Calculated properties

* monoclinic HfO2 (P21/c), Ni on Hf's site: HSE nearest-neighbour Ni–O distance, charge state -2 1.96 Å, off-center displacement of Ni (charge state -2) 0.24 Å, nearest-neighbour Ni–O distance, charge state -3 1.93 Å, off-center displacement of Ni (charge state -3) 0.83 Å
* α-Ga2O3 (R-3c), Ni on Ga's site: DD-RSH-CAM nearest-neighbour Ni–O distance, charge state -1 2.02 Å, off-center displacement of Ni (charge state -1) 0.01 Å
* Pb2ZrTiO6 (R3m), Ni on Pb's site, on the 3a site with 9 O neighbours at a mean 2.77 Å: DD-RSH-CAM (remark: this charge state isn't settled) nearest-neighbour Ni–O distance, charge state +1 1.85 Å, off-center displacement of Ni (charge state +1) 1.57 Å, nearest-neighbour Ni–O distance, charge state 0 1.98 Å, off-center displacement of Ni (charge state 0) 1.41 Å, nearest-neighbour Ni–O distance, charge state -2 2.06 Å, off-center displacement of Ni (charge state -2) 1.47 Å